We ran r²SCAN on Co4MgTb (110) (space group F-43m, cubic) (outermost layer TbMgCo2, subsurface 2 Co and, on the other side, outermost layer 2 Co, subsurface TbMgCo2) and found that its average surface energy is 1.78 J m-2 and its mean direction-averaged surface stress (tensile positive) is 1.0 N/m. When the (0001) surface plane of titanium(III) sulfide (Ti2S3) (space group R-3, rhombohedral) (outermost layer 3 S, subsurface 3 Ti and, on the other side, outermost layer Ti, subsurface 3 S) is calculated with r²SCAN, the average surface energy is 0.92 J m-2 and the mean direction-averaged surface stress (tensile positive) is -0.8 N/m. When Ga3FeY3Ge2 (0001) (space group P-62m, hexagonal) (outermost layer Ga3Ge2, subsurface Y3Fe and, on the other side, outermost layer Y3Fe, subsurface Ga3Ge2) is calculated with r²SCAN, the average surface energy is 1.77 J m-2 and the mean direction-averaged surface stress (tensile positive) is 0.5 N/m. We ran r2SCAN+rVV10 on the (010) surface of BaCu2SnSeS3 (space group P1) (ending in half a plane of Ba over S and, on the other side, ending in half a plane of Ba over Se) and found that its average surface energy is 0.56 J m-2 and its mean direction-averaged surface stress (tensile positive) is 0.4 N/m. We ran r²SCAN on ordered AgAlSe0.5S1.5 (001) (space group C2, monoclinic) (outermost layer S, subsurface Al and, on the other side, outermost layer Ag, subsurface Se) and found that its average surface energy is 0.47 J m-2, its E_SS − E_V (filled surface states) is 0.14 eV and its mean direction-averaged surface stress (tensile positive) is 0.0 N/m. We ran r²SCAN on A15 GaMo3 (110) (outermost layer Ga, subsurface Mo and, on the other side, outermost layer Mo, subsurface Mo and Mo) and found that its average surface energy is 2.86 J m-2 and its mean direction-averaged surface stress (tensile positive) is 3.7 N/m. When C11b CuHf2 (001) (outermost layer Cu, subsurface Hf and, on the other side, outermost layer Hf, subsurface Hf) is calculated with r²SCAN, the average surface energy is 1.89 J m-2 and the mean direction-averaged surface stress (tensile positive) is 1.1 N/m. We ran r²SCAN on VHfSi (101) (space group P4/nmm, tetragonal) (outermost layer half a layer of Hf, subsurface Hf and, on the other side, outermost layer half a layer of Hf, subsurface V) and found that its average surface energy is 3.01 J m-2 and its mean direction-averaged surface stress (tensile positive) is 1.2 N/m. When PdTi6Sb (111) (space group Pm-3, cubic) (outermost layer Sb, subsurface 3 Ti and, on the other side, outermost layer 3 Ti, subsurface Pd) is calculated with r²SCAN, the average surface energy is 1.87 J m-2 and the mean direction-averaged surface stress (tensile positive) is 1.4 N/m. We ran r²SCAN on Si7C (210) (space group P-43m, cubic) (outermost layer Si, subsurface 2 Si and, on the other side, outermost layer Si, subsurface SiC) and found that its average surface energy is 1.33 J m-2 and its mean direction-averaged surface stress (tensile positive) is 2.7 N/m. We ran r²SCAN on the (31-2) surface plane of indium metaphosphate (InP3O9) (space group Cc, monoclinic) (outermost layer InO2, subsurface O and, on the other side, outermost layer O, subsurface O and O) and found that its average surface energy is 1.18 J m-2 and its mean direction-averaged surface stress (tensile positive) is 0.1 N/m. When Ta3Ti3Si4 (113) (space group Amm2, orthorhombic) (outermost layer Ti, subsurface 2 Si and, on the other side, outermost layer Ta, subsurface Ti) is calculated with r²SCAN, the average surface energy is 2.38 J m-2 and the mean direction-averaged surface stress (tensile positive) is 2.1 N/m. When the (021) surface of Ti3GaC (space group Cmcm) (ending in half a plane of Ti over Ga and, on the other side, ending in half a plane of Ti over C) is calculated with r²SCAN, the average surface energy is 2.39 J m-2 and the mean direction-averaged surface stress (tensile positive) is 1.7 N/m. When MgScY2O (001) (space group P4/mmm, tetragonal) (outermost layer ScMg, subsurface Y2O and, on the other side, outermost layer Y2O, subsurface ScMg) is calculated with r²SCAN, the average surface energy is 1.14 J m-2 and the mean direction-averaged surface stress (tensile positive) is 1.4 N/m. When Ga4YLi (10-11) (space group P-6m2, hexagonal) (outermost layer half a layer of Li, subsurface Ga) is calculated with r²SCAN, the average surface energy is 1.12 J m-2 and the mean direction-averaged surface stress (tensile positive) is 1.1 N/m. When ZrHfN (0001) (space group P3m1, trigonal) (outermost layer Hf, subsurface N and, on the other side, outermost layer Zr, subsurface N) is calculated with r²SCAN, the average surface energy is 2.12 J m-2 and the mean direction-averaged surface stress (tensile positive) is 1.5 N/m.